Computed values

Sc7Ga2Te2 (Imm2) | r2SCAN | shear modulus 42 GPa | Young's modulus 106 GPa
RbPO3 (P21/c) | r2SCAN | density 3.29 g/cm³ | energy above competing phases -85 meV/atom | cohesive energy 4.98 eV/atom
Sm₂Rh₃Zn(123̄2) surface (R3̄m) | r2SCAN | work function 3.43 eV
Ca3Cu4 (Cmcm) | r2SCAN | bulk modulus 51 GPa
NbV₃C₂(1 1 0) surface (Imma) | r2SCAN | work function 4.50 eV
Sc₃Ni₂(1 0 1̄) surface (P1̄), non-spin-polarized | r2SCAN | surface energy 1.38 J/m²
Mg₃ZnS₄ (Pm3̄m) | r2SCAN | magnetic moment 0.00 μB per atom
HfTi₃Si₂(1 1 3) surface (Fmm2) | r2SCAN | surface energy 2.27 J/m²
La₂Pt₂O₇ (Fd3̄m) | r2SCAN | density 8.85 g/cm³ | energy above competing phases 1 meV/atom | cohesive energy 5.68 eV/atom
Ba₁₅LaCu₈O₂₄ (C2) | r2SCAN+U | volume 17.0 Å³ per atom
Mg₃In (P6₃/mmc) | r2SCAN+rVV10 | density 3.54 g/cm³ | energy above competing phases -8 meV/atom | cohesive energy 2.13 eV/atom | states at Fermi level 0.43 per eV per atom
Ca2NdNbO6 (Pc) | HSE06 (remark: 4f moments left out) | magnetic moment 0.00 μB per atom
LiAs (P2₁/c) | HSE06 | theoretical least direct gap 1.22 eV | theoretical band gap with spin-orbit coupling 0.99 eV
Ti₃Sn₂O₁₀ (P4̄2₁m) | r2SCAN | volume 11.1 Å³ per atom
K₂Hf(BO₃)₂(0001) surface (R3̄m) | the study of adsorption in HSE06 (starting from r2SCAN's structures) | adsorption energy of OH by HSE06 2.53 eV
Nd₂GaTe(101̄1) surface (R3̄m) | r2SCAN | work function 2.88 eV
Cu2ZrSn (P63/mmc), interstitial B | BEEF-vdW | binding energy of one added B atom -1.67 eV | volume that one added B atom takes up 8.2 Å³ | change of the cell's net moment with one B atom added 0.00 μB
K₃SbS₄ (Cmc2₁), neutral v_{S}, S-rich | r2SCAN | formation energy 0.99 eV
SrSiTeO₆(21̄1̄2) surface (P312) | r2SCAN+rVV10 | semilocal electron affinity 2.80 eV | semilocal ionisation energy 7.33 eV
Gd₇Ni₂Te₂ (Imm2) | r2SCAN+rVV10 (remark: the magnetic order is undecided) | magnetic moment 5.00 μB per atom
Ni5B2 (C2/c), interstitial P | r2SCAN | volume that one added P atom takes up 13.0 Å³ | change of the cell's net moment with one P atom added 0.00 μB
Y₂S₃ (Fddd) | r2SCAN | elongation of the equilibrium shape 1.04 | flatness of the equilibrium shape 1.05 | share of the equilibrium shape on its main form of face 48 % | mean surface energy of the equilibrium shape 0.581 J/m² | formation energy of a 5 nm particle -2.262 eV per atom | sphericity of the equilibrium shape 0.86
Zn₈Te₇Se (P4̄2m) | HSE06 with spin-orbit coupling where it matters, at 300 K | density-of-states mass of the holes in HSE06 0.67 mₑ
TiTa₃Nb₃ (P2₁/m) | r2SCAN | elongation of the equilibrium shape 1.01 | flatness of the equilibrium shape 1.01 | mean surface energy of the equilibrium shape 2.35 J/m² | formation energy of a 5 nm particle 0.355 eV per atom | sphericity of the equilibrium shape 0.95
Hf₂Al(1 0 3) surface (I4/mcm) | r2SCAN | surface energy 2.14 J/m²
Zr₄Co₄Si₇ (I4/mmm) | r2SCAN | mean energy of a set of vacancies 1.66 eV
LuCuAl (Imma) | r2SCAN | density 8.46 g/cm³ | energy above competing phases 69 meV/atom | cohesive energy 4.35 eV/atom | states at Fermi level 0.62 per eV per atom
TiTeSe (P2₁/m) | r2SCAN+D4 | formation energy -1.07 eV per atom
Zn₂AlO₂N (Cmc2₁), Ru_{Al} | the study of a defect (r2SCAN, against HSE06's band edges, with one trapped carrier's self-interaction removed) | defect's formation energy in mid-gap, under the growth that favours it 3.95 eV
LiSc₃Pt₄ (P4/mmm) | r2SCAN+rVV10 | bulk modulus 150 GPa
AgHg₂InS₄ (Cm) | r2SCAN+rVV10 | bulk modulus 56 GPa
tetragonal PbVO₃ | r2SCAN+U | shear modulus 45 GPa | Young's modulus 109 GPa